Computed values

Q: What does r2SCAN give for Mn₃Fe₃Si₂P (P-62m)?
A: The maximum magnetic moment on an individual atom is 3.12 μ_B, the saturation magnetic polarisation Js is 1.54 T, the magnitude of the spin polarization at the Fermi level is 54 % and the energy of the lowest non-ferromagnetic order relative to the ferromagnetic state is 106 meV per magnetic atom.